Simulation summary

rev-vdW-DF2//r²SCAN+rVV10 run on amorphous Al2O3 with 7.2 F per nm², methoxo(methyl)bis(methylcyclopentadienyl)hafnium adsorbed, 2.22 nm² cell (remark: not checked against measurements; one patch of a glass that a learned potential made; the slab has a lower form) finished: molecular adsorption energy (negative if bound) = -1.99 eV
rev-vdW-DF2//r²SCAN+rVV10 run on pristine (100) surface of TiN, full inhibitor layer of 1-hexene (bound by BuCHCH2 → C6H11* + ½ H2), surface cell area 1.78 nm², 3.4 molecules nm⁻² (remark: r2SCAN+rVV10 missed its lab check on layers' densities and losses; its electronic state is in doubt; the full layer is unfavourable at 200 °C and 100 Pa; this layer may not form) finished: mean reaction energy per molecule = -0.40 eV
optB88-vdW//r²SCAN+rVV10 run on Mo (110), bare, reaction MoO2Cl2 → MoOCl2* + O* at a full inhibitor layer of 1-octanethiol (bound by OctSH → C8H17S* + ½ H2; 5.9 per nm²), less one molecule per cell,, 1.54 nm² supercell (remark: not checked against measurements; the inhibitors move aside, over an unknown barrier; the reference layer relaxed to a lower form) finished: reaction energy (from the separated reactants to the adsorbed products) = -3.56 eV
r²SCAN+rVV10 run on distorted cubic TaN(100), bare, reaction aniline → NHPh* + H* (by N-H scission, on the surface's metal atoms), 1.54 nm² supercell (remark: this method missed its lab check on barriers; a structure isn't fully relaxed; the ideal slab's distortion is peculiar to this cell) finished: activation barrier (from the adsorbed state) = 1.58 eV, transition-state energy (relative to the separated reactants) = -0.79 eV
transition-state theory on r²SCAN+rVV10 run on (0001) surface of β-Si3N4 bearing 6.0 Si-H bonds and 6.0 NH groups per square nanometer, MoF6 adsorbed, 1.50 nm² supercell (remark: not checked against measurements; includes a rearrangement of the surface; the adsorbed molecule has a nearly broken bond) finished: Arrhenius activation energy of molecular desorption (250 °C) = 1.72 eV, log10 of the prefactor of molecular desorption in s⁻¹ (250 °C) = 15.6, log10 of the rate constant of molecular desorption in s⁻¹ (150 °C) = -4.9, log10 of the rate constant of molecular desorption in s⁻¹ (250 °C) = -1.0, log10 of the rate constant of molecular desorption in s⁻¹ (350 °C) = 1.7, log10 of the rate constant of molecular desorption in s⁻¹ (450 °C) = 3.5
transition-state theory on rev-vdW-DF2//r²SCAN+rVV10 run on W (110), bare, reaction Mo(CO)6 → Mo(CO)5* + CO* at a full inhibitor layer of 1-octanethiol (bound by OctSH → C8H17S* + ½ H2; 6.1 per nm²), in-plane cell area 1.48 nm², pressure of the gas 10 Pa (remark: not checked against measurements; from a constrained structure, not a true saddle; the inhibitors move aside, over an unknown barrier; the top may be a constrained point on the way into the layer; with estimated vibrations) finished: log10 of the rate constant of the reaction from the adsorbed state in s⁻¹ (250 °C) = -41.4
transition-state theory on HSE06-D3(BJ)//r²SCAN+rVV10 run on hydroxylated hexagonal La2O3(0001), with 10.0 OH per nm², reaction [C6H6N]* + MoO2Cl2 → Cl* + [C6H6N]MoO2Cl at a full inhibitor layer of aniline (bound by aniline + OH* → C6H6N* + H2O; 3.3 per nm²), less one molecule per cell,, 1.20 nm² cell, gas at 10 Pa (remark: not checked against measurements; from a constrained structure, not a true saddle; the products lie above the transition state; the slab has a lower form; the surface has many forms, and lower ones may exist; with estimated vibrations) finished: log10 of the net rate per site in s⁻¹, ignoring competing reactions (250 °C) = 4.2, log10 of the net rate per site in s⁻¹, ignoring competing reactions (400 °C) = 4.2, log10 of the net rate per site in s⁻¹, ignoring competing reactions (550 °C) = 4.1
transition-state theory on ωB97M-V//r²SCAN+rVV10 run on amorphous HfO2 with 6.7 OH/nm², (cyclopentadienyl)trimethoxohafnium adsorbed on a full inhibitor layer of aniline (bound by aniline + OH* → C6H6N* + H2O; 4.2 per nm²), in-plane cell area 1.19 nm², pressure of the gas 10 Pa (remark: not checked against measurements; one patch of a glass that a learned potential made; with estimated vibrations) finished: log10 of the equilibrium fractional coverage by the intact molecule, ignoring reactions (250 °C) = -7.5